Simulation summary

TaHfP2 (Imm2) by DFT (r2SCAN) -> bulk modulus K 177 GPa
B1 hafnium mononitride (100) by DFT (r2SCAN) -> E_surf 1.67 J/m²